Calculations on a neutral O vacancy (site 3 of 8) in SnGeSi6O16 [C2] (24-atom cell) with PBE0@PBE yield a computed largest spacing between adjacent energy levels near the Fermi level of 6.199 eV and a computed gap between the highest occupied and lowest unoccupied levels of 6.199 eV.
With PBE0@PBE, we obtain for zinc-site gold (Au(Zn)) in BeZnO2 [I-42d] (site fraction 1/10) (remark: doubtful) a computed largest spacing between adjacent energy levels near the Fermi level of 2.258 eV.